Computed values

formula & space group & case & method & remark & result \\
\hline
Hf6O & P-31c & C substituting for O, 25% C & MS2 & - & electronic DOS in a window of about ±0.4 eV centered on the Fermi energy 0.593 states/eV per atom \\
N8 Si5 Zr1 & I-4 & neutral vacant N site (next to 3 Si), pure-element reservoirs, 28-atom supercell & PET-OMat-S (machine-learned potential) & - & formation energy 4.3 eV \\
chalcopyrite MgSiN2 & - & neutral vacant Mg site, 32 atoms/cell & DFT-PBE & - & net spin magnetisation per cell 2 μ_B; maximum local spin moment 0.304 μ_B \\
Ni1 P2 Se6 Sn1 & C2 & two-dimensional crystal, 2 monolayers & DFT-PBEsol & - & maximum local spin moment 1.010 μ_B \\
(11-20) Al2 As1 P1 surface & R3m & thickness t = 5.9 Å & hybrid DFT (HSE06) & - & EA 5.0 eV \\
corundum-type Ti2O3 & R-3c & (0001) surface, 7.0 Å film & MACE-MPA-0 (machine-learned potential) & - & specific surface energy 1.2 J/m2 \\
(10-10) Cd2 Mg1 O6 Zn3 surface & P31m & thickness t = 15.3 Å & MACE-MPA-0 (machine-learned potential) & - & specific surface energy 0.7 J/m2 \\
Bi1 Sb1 Te3 & R3m & - & PBE+D3(BJ) & - & cell volume per atom 32 Å³ per atom \\
InGaSb2 & P3m1 & (11-20) surface, 4.5 Å film & DFT-PBEsol & - & EA 3.8 eV \\
(100) Ge1 N2 O1 Si1 surface & P2_1 & thickness t = 19.1 Å & DFT (LDA) & - & avg. NN distance rNN 1.677 Å; film thickness t from the outermost nuclear positions 17.51 Å; minimum atomic pair distance r_min 1.593 Å \\
D023 TiAl3 & I4/mmm & (100) surface, 9.7 Å film & DFT-PBE & - & specific surface energy 1.7 J/m2 \\
S2 Se5 Te1 Ti3 W1 & P3m1 & - & DFT-PBE & doubtful: it includes the strain energy of another functional's geometry & energy relative to the composition-weighted average of WTi3Se5Te3 and WTi3Se5S3 in their P3m1 forms -9.785 meV atom⁻¹ \\